Calculated properties

Calculations on the gas-phase DEA reaction GeO(OH)2 + e⁻ → Ge(OH)2⁻ + O with B2GP-PLYP-D3(BJ)//ωB97X-D3(BJ) (remark: not checked against measurements) yield a thermochemical threshold E_th(0 K) of 3.46 eV.
Calculations on F⁻ formation from gaseous C2F5 by electron-induced ion-pair dissociation, leaving CF3CF⁺ (parent molecule: pentafluoroethyl radical) with r²SCAN-D4//ωB97X-D3(BJ) (remark: not checked against measurements) yield a thermochemical threshold E_th(0 K) of 11.87 eV.
With PBE0-D3(BJ)//ωB97X-D3(BJ), we obtain for the electron-induced ionization and fragmentation of an isolated Pt(O2CH) molecule into atomic platinum and a rearranged O2CH⁺ ion (2 outgoing electrons) (remark: not checked against measurements; a ground state's spin is unsure) a thermochemical threshold E_th(0 K) of 10.57 eV.
With CCSD(T)//ωB97X-D3(BJ), we obtain for the gas-phase DEA reaction InHI + e⁻ → InI⁻ + H (remark: not checked against measurements) a thermochemical threshold E_th(0 K) of 0.15 eV.
With B2GP-PLYP-D3(BJ)//ωB97X-D3(BJ), we obtain for the gas-phase dissociative electron attachment e⁻ + PbH → Pb + H⁻ (remark: not checked against measurements; an atom's spin-orbit lowering may be too small) a thermochemical threshold E_th(0 K) of 1.36 eV.
Calculations on the gas-phase dissociative ionization e⁻ + SiMe(SiH3) → SiMe + SiH3⁺ + 2 e⁻ with PBE0-D3(BJ)//ωB97X-D3(BJ) (remark: not checked against measurements) yield a thermochemical threshold E_th(0 K) of 10.75 eV.
Calculations on the gas-phase ion-pair formation e⁻ + AlMe2(OMe) → AlMe2⁺ + OCH3⁻ + e⁻ with PBE0-D3(BJ)//ωB97X-D3(BJ) (remark: not checked against measurements) yield a thermochemical threshold E_th(0 K) of 9.53 eV.
With B2GP-PLYP-D3(BJ)//ωB97X-D3(BJ), we obtain for the loss of F⁻ from CFBr2 on gas-phase electron attachment to leave neutral CBr2 (remark: not checked against measurements) a thermochemical threshold E_th(0 K) of 0.87 eV.
Calculations on the gas-phase DEA channel CF3CN + e⁻ → CF3 + CN⁻ (parent molecule: trifluoroacetonitrile) with B2GP-PLYP-D3(BJ)//ωB97X-D3(BJ) (remark: not checked against measurements) yield a thermochemical threshold E_th(0 K) of 0.92 eV.
Calculations on the gas-phase dissociative ionization e⁻ + Ta(iPr)F4 → Ta(iPr)F3⁺ (rearranged) + F + 2 e⁻ with ωB97M-V//ωB97X-D3(BJ) (remark: not checked against measurements) yield a thermochemical threshold E_th(0 K) of 12.72 eV.
With ωB97M-V//ωB97X-D3(BJ), we obtain for the gas-phase ion-pair formation e⁻ + AlMeCl2 → AlCl2⁻ + CH3⁺ + e⁻ (remark: not checked against measurements) a thermochemical threshold E_th(0 K) of 10.97 eV.
With PBE0-D3(BJ)//ωB97X-D3(BJ), we obtain for the gas-phase electron-impact dissociative ionization NH2Br + e⁻ → Br⁺ + NH2 + 2e⁻ (remark: not checked against measurements) a thermochemical threshold E_th(0 K) of 13.88 eV.